{"compound": "CsMnBr3", "space_group": "Pm-3m", "method": "DFT (PBEsol)", "formation energy [eV per atom]": -1.3}
{"compound": "MgBeSe2", "space_group": "I-42d", "method": "DFT (r2SCAN)", "formation energy [eV per atom]": -1.2}
{"compound": "Pt5Se6Te4", "space_group": "P-3m1", "method": "r2SCAN+D3(BJ)", "formation energy [eV per atom]": -0.4}
{"compound": "Ga3B4As4Sb3", "space_group": "R3m", "method": "DFT (PBEsol)", "formation energy [eV per atom]": 0.2}